We ran r2SCAN ΔSCF on a Zn atom (neighbours O at 1.97, 1.99 and 2.07 Å; H at 1.63 Å; nearest metal Zn at 2.91 Å; 1.63 Å from the defect) at an O vacancy holding two H (charge +2; as one H on metal and a hydroxyl; the missing O was bonded to 2 In and 2 Zn; nearest metals Zn at 1.7 Å, Zn at 1.9 Å, In at 2.9 Å, In at 3.4 Å and Ga at 3.5 Å) in amorphous InGaZnO4 (cooled at 270 K/ps) (remark: not checked against measurements; a learned potential made the glass; includes a lasting rearrangement of the glass; without the cell's charged background, about 0.2 eV higher per unit of positive charge) and found that its core-level Zn 2p binding-energy shift (relative to its element's mean in the defect-free film) is 0.32 eV.